r2SCAN predicts that LaYTa2O8 (C2) (+1% biaxial strain in the (001) plane) (remark: doubtful) has a m_e* of 1.49 m₀.